First-principles data

When Au₃PSe₄ (Pmn2₁, orthorhombic) is calculated with DFT (r2SCAN), the ρ_calc is 7.867 g/cm3, the average distance from each atom to its closest neighbor is 2.357 angstrom, the a-axis lattice constant is 7.932 angstrom, the length of lattice vector b is 7.349 angstrom, the cell length c is 6.791 angstrom and the mean Au-site bond distance (CN = 6) is 2.843 angstrom.
We ran DFT (r2SCAN) on Cs₂TeICl₅ (I4mm, tetragonal) and found that its ρ_calc is 3.619 g/cm3, its average distance from each atom to its closest neighbor is 2.875 angstrom, its a-axis lattice constant is 7.785 angstrom, its cell length c is 10.56 angstrom, its ⟨d_NN⟩ for I is 2.916 angstrom and its ⟨d_NN⟩ for Cl is 2.560 angstrom.